Calculations on CaC12 (space group P6/mmm) with r2SCAN+rVV10 (remark: metallic, and in good metals electrons carry most of the heat) yield a B/G of 1.48, a longitudinal acoustic velocity of 10.8 km s⁻¹, a vt of 6.47 km s⁻¹, a Debye-averaged speed of sound of 7.16 km s⁻¹, a Debye temperature (ΘD) of 1007 K and a minimum lattice contribution to the thermal conductivity of 3.0 W/m-K.